| crystal | case | method | remark | C_Q (e²qQ/h) of ¹⁷O [MHz] |
|---|---|---|---|---|
| amorphous mixed oxide of indium, gallium and zinc in the atomic proportions 4:1:1 | O atom (bonded to 3 In and 1 Zn; 3.15 Å from the defect) at interstitial H (charge -1; as a hydroxyl; nearest metals Zn at 2.3 Å, In at 2.6 Å, In at 2.6 Å, Zn at 2.9 Å and In at 3.0 Å) | HSE06 on r2SCAN geometries | such values missed their lab check; a learned potential made the glass; it may ionize in a larger cell; metals trap two of the electrons, and in HSE06 such forms are almost never as stable as charge +1 | -2.17 |